Computed values

We ran DFT (r2SCAN) on the (015) surface of Sr3Zn4Ge4 (Immm) and found that its vacuum work function is 3.20 eV. When an antiperovskite Ca3TlN(110) slab is calculated with DFT (r2SCAN), the surface energy σ is 0.87 J/m^2. When a lanthanum digermanide(021) slab (No. 63) is calculated with DFT (r2SCAN), the surface energy σ is 0.49 J/m^2. When Cs3CaCu4(SO4)8 (No. 1) is calculated with r²SCAN+U, the bulk modulus K is 32 GPa.